DFT results

We ran RPBE on rescaled r²SCAN cells on amorphous Hf41Si11N48 (without spin) (remark: not checked against measurements; a learned potential made the glass) and found that its specific mass is 9.56 g/cm3.
We ran r²SCAN+rVV10 on AlMeCl2 adsorbed on Si0.5Ge0.5(100)-(2×1), with one H on each dimer atom (0.82 intact molecules per nm²) (remark: not checked against measurements; one random arrangement of the alloy; counts from the monomer, though the vapour can be largely dimers) and found that its adsorption energy E_ads (negative = exothermic) is -0.75 eV.
When Ir(111) with adsorbed PCl3 and no other surface species or termination layer (coverage 0.98 per nm², reacted: split into PCl (on Ir) and 2 × Cl (on Ir), 2 P-Cl bonds opened) is calculated with rev-vdW-DF2 (remark: the same calculation in r2SCAN+rVV10 missed its lab check; other products may be lower), the reaction energy for chemisorption from the gas, with reaction at the surface (negative = exothermic) is -3.67 eV.
When the gas-phase dissociative electron attachment e⁻ + GaH2(OMe) → GaH2 + OCH3⁻ is calculated with CCSD(T)//ωB97X-D3(BJ) (remark: not checked against measurements), the thermodynamic threshold (T = 0 K) is 2.59 eV.